orthorhombic ZnBi [Pbca] (biaxial ε_∥ = +1.6%, (001) plane) was studied in DFT (PBEsol), where its density of states within about 0.4 eV of the Fermi level equals 0.160 states/eV per atom, its energy relative to the unstrained cell equals 2.935 meV/atom and its mean in-plane stress, positive in tension equals 1.170 GPa.

Within PET-OMAD-S (machine-learned potential), trigonal SbAlNP [P3m1] (keeping the GaAlNP lattice) (remark: without LO-TO splitting) is found to have a highest zone-center phonon of 706 cm⁻¹.

Within DFT (PBEsol), monoclinic CuBeN [P2_1/c] is found to have an electron effective mass of 0.47 electron masses.

orthorhombic PtPdSi2 [Pmn2_1] was studied in DFT (LDA), where its lattice constant a equals 3.527 Å, its lattice constant b equals 5.542 Å, its lattice constant c equals 5.956 Å, its density equals 10.20 g/cm³, its mean distance to the nearest neighbour equals 2.415 Å and its shortest distance from Pt to its first shell of neighbours equals 2.421 Å.

Within DFT (PBE), trigonal K3CuCr2O8 [P-3m1] is found to have a formation energy of -1.82 eV per atom.

orthorhombic Ga5BAsSb5 [Pmm2] was studied in DFT (LDA), where its volume equals 25.0 Å³ per atom.

tetragonal Sn2CGe [P-4m2] (at 3 gigapascals) was studied in PET-OMAD-S (machine-learned potential), where its lowest optical phonon at the zone centre (negative if imaginary) equals 76.41 cm⁻¹.

Within DFT (PBE), monoclinic Li2HfWO6 [C2] (ε_[001] = +0.8%, uniaxial) is found to have an energy relative to the unstrained cell of 0.100 meV/atom and a uniaxial stress, positive in tension of 0.768 GPa.

Within PBE+D3(BJ), orthorhombic AlB3P4 [Imm2] (at 2 gigapascals) (remark: doubtful) is found to have a density of states within about 0.2 eV of the Fermi level of 0.093 states/eV per atom.

CdSnAs2 [P3m1] (at 2 GPa) was studied in DFT (LDA), where its volume equals 26.3 Å³ per atom.

monoclinic In3Cu5O4 [C2] was studied in DFT (r2SCAN), where its volume equals 16.6 Å³ per atom.

tetragonal ordered InP0.5As0.5 [P-4m2] was studied in DFT (LDA), where its volume equals 26.2 Å³ per atom.

Within DFT (PBE), Ga4SbP3As2 [Cm] is found to have a calculated band gap of 0.23 eV.

α-Mg3Sb2 (biaxial ε_∥ = +0.5%, (11-20) plane) was studied in DFT (r2SCAN), where its energy relative to the unstrained cell equals 0.328 meV/atom and its mean in-plane stress, positive in tension equals 0.409 GPa.

RhCuAl4 [P4/mmm] was studied in PET-OMat-S (machine-learned potential), where its volume equals 16.7 Å³ per atom.

Within DFT (PBE), tetragonal ordered Ba0.5Sr0.5Hf0.5Ti0.5O3 [P4_2/mmc] is found to have a density of 6.683 g/cm³, a mean distance to the nearest neighbour of 2.183 Å, a lattice constant a of 5.758 Å and a lattice constant c of 8.204 Å.